{"compound": "Ba3FeTc2O9", "space_group": "P-3m1", "method": "r2SCAN+U", "nearest neighbours (Tc–O) [Å]": 1.96, "nearest neighbours (Fe–O) [Å]": 2.05, "nearest neighbours (Ba–O) [Å]": 2.83}
{"compound": "Ca7Rh20B14", "space_group": "Fmmm", "method": "r²SCAN", "nearest neighbours (Rh–B) [Å]": 2.12, "nearest neighbours (Ca–B) [Å]": 2.92, "nearest neighbours (Ca–Ca) [Å]": 2.94}
{"compound": "BaMnSn2F8", "space_group": "P-1", "method": "r2SCAN+U+rVV10", "nearest neighbours (Mn–F) [Å]": 2.06, "nearest neighbours (Sn–F) [Å]": 2.17, "nearest neighbours (Ba–F) [Å]": 2.65}
{"compound": "TiCuP2", "space_group": "P4/nmm", "method": "r²SCAN", "nearest neighbours (Cu–P) [Å]": 2.39, "nearest neighbours (P–P) [Å]": 2.46, "nearest neighbours (Ti–P) [Å]": 2.56}